Simulation summary

MnNbP$_2$ (space group P$\bar{3}$m1) by GGA-PBEsol => net magnetization 0.43 μ_B/atom
HfZr$_3$Se$_8$ (space group P$\bar{3}$m1) by GGA-PBEsol (remark: doubtful: it includes the strain energy of another functional's geometry) => ΔH$_f$ -1.34 eV atom⁻¹
AgBS$_2$ (space group I$\bar{4}$2d) by RPBE (remark: doubtful: it includes the strain energy of another functional's geometry) => ΔH$_f$ -0.17 eV atom⁻¹
ditantalum pentoxide (space group Pmmn) by HSE06@PBE => theoretical band gap 4.09 eV; vs experiment: Ta2O5 (phase not stated): band gap 4.0 eV (n-type)
(100) Zn$_5$S$_2$Se$_2$Te surface (space group Imm2), slab thickness = 8.0 Å by r²SCAN => ionization potential 5.47 eV
CaMnFeP$_2$ (space group I$\bar{4}$m2) by GGA-PBEsol => atomic volume 14.2 Å3/atom
IrAl3 (space group P63/mmc), (11-20) surface, 8.6 Å film by GGA-PBEsol (remark: doubtful: it includes the strain energy of another functional's geometry) => surface energy 1.47 J m-2
Fe$_2$CoPd (space group P4/mmm), Cu$_{\mathrm{Co}}$ center, 12.5% Cu-doped by r²SCAN => density of states within about 0.4 eV of the Fermi energy 0.574 states/eV per atom, spin polarization near the Fermi level -55.89 %, net spin magnetisation per cell 63.83 μB, maximum local spin moment 3.157 μB